With DFT-r2SCAN, we obtain for rhombohedral Mg₅S₄Se (R3m) a hole effective mass (harmonic mean over directions) of 0.752 m₀.
Calculations on a two-dimensional (2D) nanosheet of MoWSe₄ (+1.6% biaxial strain in its plane) with DFT-PBE yield a hole effective mass (harmonic mean over directions) of 0.512 m₀, a total energy per atom referenced to zero strain of 6.323 meV/atom and an average in-plane stress (tensile positive) of 2.073 N/m.
With GLLB-SC, we obtain for orthorhombic ZrSi₃O₈ (Fmm2) (+3% biaxial strain in the (100) plane, other dimensions held) (remark: doubtful) a hole effective mass (harmonic mean over directions) of 2.260 m₀.
Calculations on orthorhombic TiSrO₃ (Imma) with rev-vdW-DF2 (remark: doubtful) yield a hole effective mass (harmonic mean over directions) of 1.432 m₀.
With GFN1-xTB (tight binding), we obtain for Zr3PtS8 (R-3m) (-1% biaxial strain in the (11-20) plane) a hole effective mass (harmonic mean over directions) of 1.177 m₀.
Calculations on rhombohedral GaAlO₃ (R3̄) with DFT (LDA) yield a hole effective mass (harmonic mean over directions) of 1.610 m₀.
With DFT-PBE, we obtain for tetragonal ZrSnSe₄ (I4̄) (remark: doubtful) a hole effective mass (harmonic mean over directions) of 0.932 m₀.
Calculations on hexagonal MoW₃S₈ (P6̄m2) with GFN1-xTB (tight binding) yield a hole effective mass (harmonic mean over directions) of 0.703 m₀.